{"formula": "In2Ga2S3Se", "sg": "Cm", "case": "biaxially strained by +3% in the (100) plane, cell otherwise fixed", "xc": "optB88-vdW", "theoretical E_gap [eV]": 0.44}
{"formula": "RbBrF", "sg": "I4/mmm", "xc": "LAK", "theoretical E_gap [eV]": 2.92}
{"formula": "LiTeF6", "sg": "Fm-3m", "case": "fixed AgTeF6 cell", "xc": "HSE06", "theoretical E_gap [eV]": 0.00}
{"formula": "Sn4Se5S", "sg": "P2/m", "xc": "rVV10", "theoretical E_gap [eV]": 0.00}
{"formula": "Ca3ZnO4", "sg": "Cmmm", "case": "uniaxial ε_[001] = -2.4%, ε_⊥ = 0", "xc": "DD-RSH-CAM", "theoretical E_gap [eV]": 6.30}
{"formula": "orthorhombic tridymite (SiO2)", "sg": "C2221", "case": "ε_[001] = -2%, uniaxial", "experiment": "unstrained SiO2 (amorphous, fused silica): band gap 9.0 eV (298 K)", "xc": "mBJ", "theoretical E_gap [eV]": 9.06}
{"formula": "Au2S2IBr", "sg": "P1", "xc": "optB88-vdW", "theoretical E_gap [eV]": 0.33}
{"formula": "ScAl2GaN4", "sg": "Pmm2", "case": "fixed YAl2GaN4 cell", "xc": "r²SCAN+D3(BJ)", "theoretical E_gap [eV]": 3.06}
{"formula": "SrRh2B2N", "sg": "I4/mmm", "case": "under 2.5 GPa", "xc": "HSEsol", "theoretical E_gap [eV]": 0.00}
{"formula": "ZrVNb2N4", "sg": "Pmm2", "case": "fixed ZrTaNb2N4 cell", "xc": "PBEsol", "theoretical E_gap [eV]": 0.00}
{"formula": "LuSi", "sg": "Cmcm", "case": "on the lattice of ScSi", "experiment": "unstrained LuSi (Cmcm): band gap 0 eV (metallic, no gap)", "xc": "HSE06", "theoretical E_gap [eV]": 0.00}
{"formula": "Lu3Bi2SbO6", "sg": "C2/m", "xc": "optPBE-vdW", "theoretical E_gap [eV]": 0.00}
{"formula": "SrAg2Te2", "sg": "P-3m1", "xc": "SCAN", "theoretical E_gap [eV]": 1.18}
{"formula": "In3Ga2B2P7", "sg": "R3m", "xc": "Hartree-Fock", "theoretical E_gap [eV]": 5.97}
{"formula": "In2GaAlP4", "sg": "P3m1", "case": "under 6 GPa", "experiment": "Al0.25Ga0.25In0.5P (alloy, F-43m) at ambient pressure: band gap 2.25 eV (disordered alloy, at direct-indirect crossover composition)", "xc": "HSE06", "theoretical E_gap [eV]": 1.73}
{"formula": "LuPdAs", "sg": "Pnma", "xc": "PBEsol", "theoretical E_gap [eV]": 0.00}
{"formula": "ordered Mo0.25W0.75", "sg": "P2/m", "case": "fixed TiW3 cell", "xc": "PBEsol", "theoretical E_gap [eV]": 0.00}
{"formula": "ordered Ba0.5Sr0.5Mg", "sg": "P4/mmm", "xc": "vdW-DF3-opt2", "theoretical E_gap [eV]": 0.00}
{"formula": "CaMg2Se3", "sg": "Immm", "xc": "DD-r²SCANH", "theoretical E_gap [eV]": 3.85}
{"formula": "TiZn3", "sg": "P4/mmm", "xc": "HSE06", "theoretical E_gap [eV]": 0.00}
{"formula": "cubic BAs", "sg": "F-43m", "case": "shear strain of +3.6% between the [110] and [001] directions", "experiment": "unstrained BAs (F-43m): band gap 1.8 eV (approximate value)", "xc": "M05-2X", "theoretical E_gap [eV]": 3.74}
{"formula": "cubic Na2WO4", "xc": "M08-SO", "theoretical E_gap [eV]": 9.08}
{"formula": "Ni2Co3", "sg": "I4/mmm", "xc": "LDA", "theoretical E_gap [eV]": 0.00}
{"formula": "KRbS", "sg": "P63/mmc", "xc": "PBEsol", "theoretical E_gap [eV]": 1.93}